Calculated properties

The V_In^{×} defect in InGaAl2N4 in P-42m, No. 111 (calculated in a cell of 32 atoms) was studied in r²SCAN+rVV10, where its M$_{tot}$ per cell equals 3 μB and its maximum atom-resolved spin moment equals 0.511 μB.
A neutral vacant Cd site (4-fold site) in Cd$_{2}$AsI in R3m (28-atom supercell) was studied in PBE (remark: doubtful: the moment doesn't fit the electron count, so bands are partly filled on this k-mesh), where its M$_{tot}$ per cell equals 0.998 μB and its maximum atom-resolved spin moment equals 0.380 μB.